Al3Ag4 (Immm, No. 71) | r2SCAN | C11: 144 GPa | C12: 93.3 GPa | C13: 68.2 GPa | C22: 124 GPa | C23: 94.4 GPa | C33: 180 GPa
Sn3Ba9N2 (P-3m1, No. 164) | r2SCAN | C11: 51.1 GPa | C12: 13.9 GPa | C13: 11.2 GPa | C33: 53.0 GPa | C44: 17.0 GPa | C14: -1.4 GPa
SnRhY2Si (C2/m, No. 12) | r2SCAN | C11: 168 GPa | C12: 69.2 GPa | C13: 41.3 GPa | C22: 169 GPa | C23: 62.7 GPa | C33: 167 GPa
Al3Ag2Y2 (C2/m, No. 12) | r2SCAN | C44: 66.9 GPa | C55: 44.5 GPa | C66: 51.9 GPa | C15: 2.2 GPa | C25: -3.6 GPa | C35: -2.7 GPa
Sr2HfGeO6 (P4/mmm) | r2SCAN | C11: 345 GPa | C12: 90.1 GPa | C13: 92.4 GPa | C33: 362 GPa | C44: 109 GPa | C66: 109 GPa
Bi2SnLa4Se (P2/m, No. 10) | r²SCAN+rVV10 | C46: 17.7 GPa
C7H8ClNO6 (P-1, No. 2) | r²SCAN+rVV10 | C44: 4.4 GPa | C55: 7.2 GPa | C66: 17.1 GPa | C14: 0.5 GPa | C15: -4.4 GPa | C16: 10.4 GPa
AgC3O2N4H3 (P-1, No. 2) | r²SCAN+rVV10 | C45: -2.4 GPa | C46: -7.7 GPa | C56: 3.4 GPa